Task: estimate the r²SCAN+rVV10 result for bromine atom adsorbed on an amorphous HfO2 film surface with 6.7 × 10¹⁴ OH/cm² (surface concentration 0.84E14 cm-2) (remark: the gap nearly closes, so it's sensitive to the cell and method; one small patch, and a learned potential made the glass).
Answer: deformation energy of the surface 1.85 eV, ΔE_int of the deformed adsorbate and slab -2.99 eV, Ec^nl contribution to E_ads -0.20 eV, change in zero-point energy upon adsorption 0.02 eV and maximum harmonic frequency of the adsorbate 169 cm-1

Q: What does r²SCAN+rVV10 give for F-doped 180° (010) domain wall (F on the O site) in the polar orthorhombic Pca2_1 phase of Hf0.5Zr0.5O2 (for a defect in the +1 charge state on the 3-fold oxygen site at (0.25, 0.75, 0.25) of the nonpolar parent cell, one per 53 Å² of wall, cation layers alternating along c, tetragonal distortion unreversed, polar layers in registry, wall advancing without O leaving its cation tetrahedron) (remark: not checked against measurements)?
A: The activation energy for motion of an equal area of pristine domain wall is 0.141 eV.

Q: What does r²SCAN+rVV10 give for the reaction Ru(EtCp)2 → C14H17Ru* + H* (by C-H scission, on the surface's metal atoms; Ru(EtCp)2 = bis(ethylcyclopentadienyl)ruthenium) at a full inhibitor layer of hexamethyldisilazane (bound by SiMe3(NHSiMe3) → Si2C6H18N* + ½ H2; 1.7 per nm²) on pristine TiN(100) (1.78 nm² supercell) (remark: its electronic state is in doubt)?
A: The transition-state C–H distance (reacting atoms) is 1.66 Å, the transition-state H–Ti distance (reacting atoms) is 1.80 Å and the transition-state C–Ti distance (reacting atoms) is 2.24 Å.

Q: What does CCSD(T)//ωB97X-D3(BJ) give for electron-impact dissociative attachment of POI2 gas forming PI2 and O⁻ (remark: not checked against measurements)?
A: The reaction threshold energy from thermochemistry at 0 K is 3.42 eV.

Q: What does ωB97M-V/SMD//B3LYP-D4 with no outer waters give for complex formation in aqueous solution according to [Cu(H2O)4]⁺ + C6H5N3 ⇄ [Cu(C6H5N3)(H2O)2]⁺ + 2 H2O (ligand, in any protonation state: benzotriazole) (remark: this method missed its lab check; the method's mean absolute error on like measurements is 8.1 log units)?
A: The common logarithm of the equilibrium binding constant at 25 °C is 4.9 and the standard molar Gibbs energy of reaction at 25 °C is -28.2 kJ mol⁻¹.

Q: What does r²SCAN ΔSCF on r²SCAN+rVV10 geometries give for a surface Cu atom (bonded to 9 Cu, and to Ge of the adsorbate; level with the adsorbate-free surface's top heavy atom) beside intact adsorbed GeH2 on pristine copper (111) substrate (areal coverage of 1.14 per square nanometer) (remark: its lab check passed, but had no case like this; at best metastable, as a reacted form is lower)?
A: The Cu 2p3/2 core-level binding energy (CLBE, Fermi-level reference, aligned to one measured peak) is 932.86 eV, the XPS chemical shift of Cu 2p3/2 from the substrate component is 0.06 eV, the initial-state contribution to the substrate-referenced copper 2p3/2 binding-energy shift is 0.12 eV and the final-state contribution to the Cu 2p3/2 core-level shift relative to the substrate peak is -0.06 eV.

Q: What does ωB97X-D3(BJ) give for the reactant complex of the gas-phase abstraction Ir(EtCp)(chd) + CH3 → Ir(cyclo[C(CHCH3)CHCHCHCH])(chd) + CH4 (doublet; chd: 1,3-cyclohexadiene)?
A: The d(C–H) for the bond broken by the reaction is 1.10 Å, the bond order (Mayer) of the C–H bond broken on going from reactants to products is 0.93, the carbon–hydrogen distance for the bond that the reaction forms is 2.82 Å and the Mayer bond order of the new C–H bond made by the reaction is 0.02.

Task: estimate the RPBE ΔSCF on r²SCAN+rVV10 geometries result for a C atom (bonded to 3 H and Al) of intact adsorbed AlMe2Cl on pristine rhodium (111) substrate (areal coverage of 1.01 per square nanometer) (remark: its lab check passed, but had no case like this; partly dissociated, with a bond stretched by over 18%; at best metastable, as a reacted form is lower).
Answer: C 1s core-level binding energy (CLBE, Fermi-level reference, aligned to one measured peak) 283.09 eV

Q: What does harmonic transition-state theory on rev-vdW-DF2 give for the surface step TaF5* + H* ⟶ TaF4* + HF* on Al3Ta(110) terminated by Al (remark: this method missed its lab check on barriers; the saddle has no imaginary mode on a rigid slab)?
A: The log₁₀(k1/s⁻¹), forward step, per site with θ = 1 for each adsorbed reactant, T = 200 °C is -4.8, the log₁₀(k1/s⁻¹), forward step, per site with θ = 1 for each adsorbed reactant, T = 300 °C is -1.7, the log₁₀(k1/s⁻¹), forward step, per site with θ = 1 for each adsorbed reactant, T = 400 °C is 0.4 and the base-10 logarithm of the per-site reverse rate constant in s⁻¹ at 300 °C and unit coverages is 6.8.

Task: estimate the r2SCAN result for interstitial H in amorphous Ga-Zn oxide (Ga:Zn = 5:1) (charge -1, with H bonded to Ga at 1.55 Å, and 2.67 Å from the nearest O) (remark: a learned potential made the glass; this method's wavenumbers just missed their lab check).
Answer: highest harmonic wavenumber of H 1940 cm-1 and H Bader charge -0.40 e

Q: What does r²SCAN+rVV10//rev-vdW-DF2 give for Si2H6* ⟶ SiH3SiH2* + H* at the Si-terminated (011) facet of IrSi (lattice constants b < a < c) (remark: not checked against measurements; an adsorbate has partly split)?
A: The energy of reaction with all species adsorbed separately is -2.51 eV.

Q: What does r2SCAN give for the Ti_{Al} defect in B2 ruthenium aluminide (space group #221) (remark: not checked against measurements)?
A: The V_rel is 2.3 Å^3, the formation energy sensitivity to equibiaxial tensile strain in the (001) plane, ∂E_form/∂ε is -34 meV/% and the ∂E_form/∂ε for [100] uniaxial loading with free lateral relaxation, tensile strain positive is -12 meV/%.